DFT results

[DFT (PBEsol)] (100) Ba2BrInO3 surface (P4/nmm, #129), 8.5 Å film: ionization energy = 4.99 eV
[hybrid DFT (HSE06)] CsBeF3 (P212121), (100) surface, 9.6 Å film: ionization energy = 8.37 eV
[rSCAN] indium monosulfide (InS), sheet: ionization energy = 6.67 eV
[DFT (PBEsol)] silver selenate (Ag2SeO4) (Fddd, #70), (001) surface plane, 15.7 Å film: ionization energy = 6.20 eV
[hybrid DFT (HSE06)] (010) Hg2InSe surface (C2/m, #12), 10.2 Å film: ionization energy = 4.60 eV
[DFT (r2SCAN)] (100) AlN6Sc4Y surface (C2/m, #12), 9.5 Å film: ionization energy = 3.30 eV
[HISS] Mg2CdZnO4 (Cm), (010) surface, 8.3 Å film: ionization energy = 6.99 eV
[DFT (PBEsol)] KInSbH (R3m), (11-20) surface, 6.8 Å film: ionization energy = 3.85 eV
[hybrid DFT (HSE06)] TiMoGe4 (F222), (110) surface, 8.5 Å film: ionization energy = 4.32 eV
[hybrid DFT (HSE06)] (100) AgGeInO4 surface (I-4, #82), 8.1 Å film: ionization energy = 8.09 eV
[DFT (PBEsol)] Cd4ZnSSe4 (R3m), (11-20) surface, 4.2 Å film: ionization energy = 5.79 eV
[DFT (PBEsol)] (10-10) Br3FrRb2 surface (P-3m1, #164), 8.6 Å film: ionization energy = 4.94 eV
[DFT (PBEsol)] BaSr2O3 (Immm), (100) surface, 5.5 Å film: ionization energy = 2.73 eV
[r2SCAN+rVV10+SOC] (100) Ba2I2MgS2 surface (I4/mmm, #139), 7.4 Å film: ionization energy = 4.40 eV
[HSE06@PBE] Cd3SSeTe (Imm2), (100) surface, 6.5 Å film: ionization energy = 5.84 eV
[HSEsol] (001) Gd2O5Zr surface (Cmcm, #63), 5.4 Å film: ionization energy = 4.76 eV
[HSE03] Pt6Ge3Si (Amm2), (010) surface, 3.5 Å film: ionization energy = 5.08 eV
[WC] (010) CsH5K4 surface (C2/m, #12), 8.1 Å film: ionization energy = 3.00 eV
[HSE03] tin sesquiselenide (Sn2Se3) (Pnma, #62), (010) surface plane, 4.0 Å film: ionization energy = 6.13 eV
[HISS] MgCdTe2 (Pmn21), (100) surface, 11.4 Å film: ionization energy = 6.39 eV
[DFT (PBEsol)] (100) Au2Se4SiSr surface (I222, #23), 16.4 Å film: ionization energy = 4.90 eV
[HSE06@PBE] S4Se2Sn3, sheet: ionization energy = 6.65 eV
[r2SCAN+D3(BJ)] GaSe2 (P-1), sheet, 4 layers: ionization energy = 4.91 eV
[hybrid DFT (HSE06)] (110) Cd3Te4Zn surface (Pmc21, #26), 8.6 Å film: ionization energy = 5.83 eV